First-principles data

Crystal, System, Method, Remark, A_iso(¹⁷⁷Hf) [MHz], Axial hyperfine constant b of hafnium-177 with A∥ = a + 2b [MHz]
monoclinic hafnium oxide, "C_{O}–F_{O} center, charge 0, spin 1/2, on the O site with 4 Hf at a mean 2.20 Å and the O site with 3 Hf at a mean 2.08 Å, about C1 symmetry, nucleus: Hf with 5 O at 2.07 to 2.17 Å, 1 F at 2.21 Å and 1 C at 2.23 Å, 2.23 Å from the atom with the most spin", DD-PBE0 on HSE06 geometries, this charge is never the stable one; the isotropic part lacks core polarization, 95.1, 12.6